First-principles data

Compound	System	Method	Remark	Conduction band minimum below the vacuum level [eV]
GeSe	sheet	PBE	-	3.39
SnSe2	sheet, constrained to the SnS2 lattice	HSE03	-	4.96
WTe2	sheet	PBE	-	3.64
Hf3S5Te	sheet	BLYP	-	4.68
In3Al2GaSe4Te2	sheet	PBE0@PBE	-	3.35
Bi2S3	sheet	PBE+D3(BJ)	-	5.53
ZrS2	sheet	PBEsol	-	5.34
Ga2SeS	sheet, under an in-plane biaxial strain of +1%	HSE06@PBE	-	3.79
Si2AsP	sheet, under an in-plane biaxial strain of +1%	HSE06	doubtful	3.73
Zr2S3Se	sheet	PBEsol	-	5.36
NiTa2S5	sheet	HSE06	-	5.45
ScGe2SbSe5	sheet, -3% biaxial strain in its plane	PBEsol	doubtful	4.00
VSe2	sheet, +1% biaxial strain in its plane	PBE	-	5.31
CNH6F	sheet	PBE	doubtful	2.60
ScBiSTe2	sheet	PBEsol	doubtful	4.95
MgO	sheet	PBE	-	2.00
InScSe3	sheet	HSE06	doubtful	3.82
BSb	sheet	LAK	-	4.11
NiCoO4	sheet	rVV10+U	-	7.11
MoWS4	sheet, uniaxially strained in-plane by +3%, normal to a shortest lattice vector	PBEsol	-	4.22
MoSe2	sheet, constrained to the MoS2 lattice	HSE06@PBE	-	3.43
PtSnS2Se2	sheet, uniaxially strained in-plane by +1%, normal to a shortest lattice vector	PBE0@PBE	doubtful	4.04
In5GaTe6	sheet	PBEsol	-	3.86
GaSe	sheet, +1% biaxial strain in its plane	PBEsol	-	3.92
Mo2S3Te	sheet, under an in-plane biaxial strain of +3%	PBEsol	-	4.35
GeSb2Se2Te2	sheet, uniaxially strained in-plane by +2%, normal to a shortest lattice vector	HSE06@PBE	doubtful	3.99
ScSbSe2Te	sheet, under an in-plane biaxial strain of +1%	HSEsol	doubtful	4.98
P	sheet, uniaxial ε = -0.8% along the shortest lattice translation	PBEsol	-	4.29
NiCl2	sheet	PBE+U	-	4.56
GaInSSe	sheet	LDA	doubtful	4.38
WS2	sheet	HSE06	-	3.53
In2BaTe4	sheet	PBEsol	-	5.09